First-principles data

EAM (force field) gives orthorhombic TiW [Cmmm] (uniaxially strained by +3% along [010], zero transverse strain) an E(ε) − E(0) of 14.06 meV per atom and a uniaxial stress σ (positive in tension) of 8.712 GPa.
MACE-MPA-0 (machine-learned potential) predicts that tetragonal Pb2TiSnO6 [P4mm] (biaxially strained by +2.4% in the (110) plane) has an E(ε) − E(0) of 8.618 meV per atom and an average in-plane stress (tensile positive) of 3.986 GPa.
LDA predicts that tetragonal Ge2SiN4 [I-42d] (-2.25% biaxial strain parallel to (100), zero out-of-plane strain) has an E(ε) − E(0) of 16.81 meV per atom and an average in-plane stress (tensile positive) of -11.88 GPa.
MACE-MPA-0 (machine-learned potential) gives HfZrN2 [C2/m] (+2.4% biaxial strain in the (010) plane, other dimensions held) an E(ε) − E(0) of 23.83 meV per atom and an average in-plane stress (tensile positive) of 12.51 GPa.